DFT results

## MoSeTe [P-3m1], neutral Se vacancy (site 2 of 2), 36-atom cell
r2SCAN+rVV10 results
remark: doubtful
total spin moment per cell: 0.124 μ_B
maximum spin magnetic moment on a single atom: 0.027 μ_B

## rhombohedral Ba6Ni5O15 [R32, no. 155], point defect Ge_Ni (site 3 of 3), 1 in 5
DFT (PBEsol) results
total spin moment per cell: 2 μ_B
maximum spin magnetic moment on a single atom: 1.511 μ_B

## trigonal SrBi2O6 [P-31m, no. 162], point defect Co_Bi, 1 in 6
PBEsol+SOC results
total spin moment per cell: 1.998 μ_B
maximum spin magnetic moment on a single atom: 1.169 μ_B
largest magnitude of the atomic orbital moment μ_L: 0.028 μ_B

## 3R-cuprous aluminate, point defect Ti_Cu, 1 in 13
DFT-LDA results
remark: doubtful: the moment doesn't fit the electron count, so bands are partly filled on this k-mesh
total spin moment per cell: 2.786 μ_B
maximum spin magnetic moment on a single atom: 1.207 μ_B

## MgMoN2 [P63/mmc], Na substituting for Mo, 1 in 8
DD-RSH-CAM results
remark: doubtful
total spin moment per cell: 0.500 μ_B
maximum spin magnetic moment on a single atom: 0.127 μ_B

## stannite copper zinc germanium sulfide [I-42m, no. 121], point defect Co_Zn, 1 in 4
r2SCAN meta-GGA results
total spin moment per cell: 3 μ_B
maximum spin magnetic moment on a single atom: 2.315 μ_B

## orthorhombic Li2MnBr4 [Cmmm, no. 65], point defect Se_Br (5-fold site), 1 in 16
MS-PBEl results
total spin moment per cell: 19 μ_B
maximum spin magnetic moment on a single atom: 4.524 μ_B

## MgZn3O4 [Pmc21], N substituting for O (site 1 of 4), 12.5% N
BEEF-vdW results
total spin moment per cell: 1 μ_B
maximum spin magnetic moment on a single atom: 0.510 μ_B